## Hf<sub>2</sub>Pt<sub>9</sub>Ga (space group P4/mmm), neutral platinum vacancy (V<sub>Pt</sub>) (site 3 of 4), supercell size: 24 atoms, reference: pure elements
DFT (r2SCAN) results
defect formation energy: 2.2 eV

## chromium diboride (space group P6<sub>3</sub>/mmc), neutral chromium antisite on the boron site (Cr<sub>B</sub>) (site 2 of 3), in the chromium-rich limit, using a cell of 48 atoms
DFT (r2SCAN) results
defect formation energy: 5.5 eV

## Sc<sub>10</sub>Ge<sub>3</sub>As<sub>3</sub> (space group P-62m), neutral scandium vacancy (V<sub>Sc</sub>) (next to 3 As, 2 Ge and 10 Sc), supercell size: 32 atoms, reference: pure elements
vdW-DF2 results
remark: doubtful: it includes the strain energy of another functional's geometry
defect formation energy: 1.5 eV

## GaAlP<sub>2</sub> (space group Pmm2), neutral aluminum antisite on the gallium site (Al<sub>Ga</sub>) (site 2 of 2), supercell size: 48 atoms, reference: pure elements
DFT (LDA) results
remark: doubtful: it includes the strain energy of another functional's geometry
defect formation energy: -0.4 eV